[r²SCAN+rVV10] P63/mmc La(0001) on P42/mnm MnF2(100) (remark: this method failed a lab check: work of separation): ideal work of separation = 1.07 J m-2
[r²SCAN+rVV10] YGa2 (0001) [P6/mmm]/Pt6Si5 (001) [P2_1/m] junction: ideal work of separation = 3.56 J m-2, smallest cross-interface atomic separation = 2.77 Å, contact potential V_c = -1.41 eV